Formula	Theory	Remark	Dissociation energy at 0 K [eV]
gas-phase dissociation TeCl(SMe)⁺ → Te(SMe)⁺ + Cl	ωB97M-V//ωB97X-D3(BJ)	not checked against measurements; a ground state's spin is unsure	2.48
the gas-phase dissociation Rh(NH3)⁻ → Rh⁻ + NH3	ωB97M-V//ωB97X-D3(BJ)	not checked against measurements; unsure, as CCSD(T) disagrees; an atom's spin-orbit lowering may be too small; more diffuse functions might bind the anion more; the ion is at best metastable; a dipole-bound anion wouldn't show in this basis	0.03
the gas-phase dissociation SiFCl2⁻ → SiFCl⁻ + Cl	ωB97M-V//ωB97X-D3(BJ)	not checked against measurements	4.86
anion dissociation (Si(SiH3)F2⁻ → Si(SiH3)F + F⁻, gas phase)	ωB97M-V//ωB97X-D3(BJ)	not checked against measurements	3.99
SiHF2I⁺ → SiF2I⁺ + H (gas phase)	ωB97M-V//ωB97X-D3(BJ)	not checked against measurements	2.08
the gas-phase dissociation Mo(CO)2(PF3)⁺ → Mo(CO)(PF3) + CO⁺	ωB97M-V//ωB97X-D3(BJ)	not checked against measurements; a ground state's spin is unsure	8.89
the gas-phase dissociation ScCl2Br⁺ → ScClBr + Cl⁺	ωB97M-V//ωB97X-D3(BJ)	not checked against measurements	7.58
gas-phase dissociation GeCl2(NEt2)⁺ → GeCl(NEt2)⁺ + Cl	ωB97M-V//ωB97X-D3(BJ)	not checked against measurements; the ion is at best metastable	2.84
SiHF2 + I⁺ dissociation channel of isolated SiHF2I⁺	ωB97M-V//ωB97X-D3(BJ)	not checked against measurements	3.71
gas-phase dissociation GeHMe⁻ → GeH⁻ + CH3	ωB97M-V//ωB97X-D3(BJ)	not checked against measurements	2.33
gas-phase reaction InHCl2⁻ → InHCl⁻ + Cl	ωB97M-V//ωB97X-D3(BJ)	not checked against measurements	3.46
gas-phase dissociation IrMe3⁺ → IrMe2⁺ + CH3	ωB97M-V//ωB97X-D3(BJ)	not checked against measurements; includes a large, rough spin-orbit shift	2.99